Simulation summary

- rhombohedral Sb2S2Te (R-3m, no. 166), free-standing 2D crystal, number of layers: 2: r²SCAN+D4 cleavage energy Ecl 0.26 J m⁻²